| Compound | Space group | Case | Theory | Surface energy [J m⁻²] |
|---|---|---|---|---|
| NaCl-type InTe(111) | - | - | r²SCAN+rVV10 | 0.4 |
| Ti2NbO5 | C2/m | (110) surface | r2SCAN meta-GGA | 1.1 |